Task: estimate the GGA-PBEsol result for SrCuGe (space group I41md).
Answer: electronic density of states near the Fermi level (within about 0.2 eV) 0.465 states/eV per atom

Task: estimate the DFT-LDA result for BiCuAuIn (space group P3m1).
Answer: electronic density of states near the Fermi level (within about 0.2 eV) 0.345 states/eV per atom and ⟨vF⟩ 10.20 10⁵ m/s

Q: What does r2SCAN meta-GGA give for Y2BiTe (space group R-3m)?
A: The electronic density of states near the Fermi level (within about 0.2 eV) is 0.414 states/eV per atom and the ⟨vF⟩ is 6.528 10⁵ m/s.

Task: estimate the r2SCAN+SOC result for Ru₃Sc₄Si(110) surface (space group P4/mmm) (4.6 Å thick film).
Answer: electronic density of states near the Fermi level (within about 0.2 eV) 0.849 states/eV per atom

Q: What does SCAN+rVV10 give for RuLa₆Te₅(010) surface (space group C2/m) (13.4 Å thick film)?
A: The electronic density of states near the Fermi level (within about 0.2 eV) is 0.756 states/eV per atom.

Q: What does HSE06 hybrid DFT give for a (11-20) film of CaCu2Al (about 10 Å thick, with Ga for the outermost Al)?
A: The electronic density of states near the Fermi level (within about 0.2 eV) is 0.425 states/eV per atom.

Q: What does r2SCAN meta-GGA give for CuNiSc(100) surface (space group Cmcm) (5.9 Å thick film)?
A: The electronic density of states near the Fermi level (within about 0.2 eV) is 0.590 states/eV per atom.

Q: What does DFT-LDA give for Rh₂Cr(0001) surface (space group P6₃/mmc) (19.1 Å thick film)?
A: The electronic density of states near the Fermi level (within about 0.2 eV) is 0.816 states/eV per atom.

Q: What does HSE06 hybrid DFT give for the (110) surface of Ir4CuAl5 (space group P4/mmm) (4.2 Å film)?
A: The electronic density of states near the Fermi level (within about 0.2 eV) is 0.418 states/eV per atom.

Q: What does HSEsol give for ZnAgYLa(110) surface (space group F4̄3m) (15.5 Å thick film)?
A: The electronic density of states near the Fermi level (within about 0.2 eV) is 0.680 states/eV per atom.

Q: What does r2SCAN+SOC give for Sn₂Ru(100) surface (space group I4/mcm) (9.5 Å thick film)?
A: The electronic density of states near the Fermi level (within about 0.2 eV) is 0.734 states/eV per atom.

Q: What does HSE06 hybrid DFT give for the (100) surface of TiV2WN2 (space group Imm2) (3.9 Å film)?
A: The electronic density of states near the Fermi level (within about 0.2 eV) is 0.329 states/eV per atom.

Task: estimate the HSE06 hybrid DFT result for ZrHfCSi(110) surface (space group P4/mmm) (7.5 Å thick film).
Answer: electronic density of states near the Fermi level (within about 0.2 eV) 0.201 states/eV per atom

Q: What does GGA-PBEsol give for a (110)-oriented film of ZnTa₈ (thickness: approx. 14 Å)?
A: The electronic density of states near the Fermi level (within about 0.2 eV) is 0.954 states/eV per atom.

Q: What does BEEF-vdW give for Ga₄Ca(100) surface (space group I4/mmm) (13.0 Å thick film)?
A: The electronic density of states near the Fermi level (within about 0.2 eV) is 0.331 states/eV per atom.

Task: estimate the HSE06 hybrid DFT result for RhLaSi(001) surface (space group P2₁3) (12.7 Å thick film).
Answer: electronic density of states near the Fermi level (within about 0.2 eV) 0.450 states/eV per atom

Q: What does HISS give for GaIn₃Te₄ (space group R3̄m)?
A: The electronic density of states near the Fermi level (within about 0.2 eV) is 0.324 states/eV per atom.

Task: estimate the r2SCAN+SOC result for Mg4RhPd2Au (space group R-3m).
Answer: electronic density of states near the Fermi level (within about 0.2 eV) 0.397 states/eV per atom

Task: estimate the r2SCAN meta-GGA result for Ge₂Si₅C (space group Cm).
Answer: electronic density of states near the Fermi level (within about 0.2 eV) 0.027 states/eV per atom

Q: What does GGA-PBEsol give for Zr₂Hf₅N₂(010) surface (space group C2/m) (8.8 Å thick film)?
A: The electronic density of states near the Fermi level (within about 0.2 eV) is 0.867 states/eV per atom.

Task: estimate the HSE06 hybrid DFT result for the (101) surface of Ti4CuGa5 (space group P4/m) (13.1 Å film).
Answer: electronic density of states near the Fermi level (within about 0.2 eV) 0.439 states/eV per atom

Q: What does r2SCAN+SOC give for the (010) surface of NbMo5 (space group C2/m) (6.7 Å film) (remark: doubtful)?
A: The electronic density of states near the Fermi level (within about 0.2 eV) is 0.899 states/eV per atom.

Task: estimate the DFT-LDA result for PtRu(112̄0) surface (space group P6̄m2) (5.5 Å thick film).
Answer: electronic density of states near the Fermi level (within about 0.2 eV) 1.711 states/eV per atom

Task: estimate the PBEsol+U result for HoB₁₂(001) surface (space group Fm3̄m) (7.4 Å thick film) (remark: doubtful).
Answer: electronic density of states near the Fermi level (within about 0.2 eV) 0.295 states/eV per atom and spin polarisation near the Fermi level -2.15 %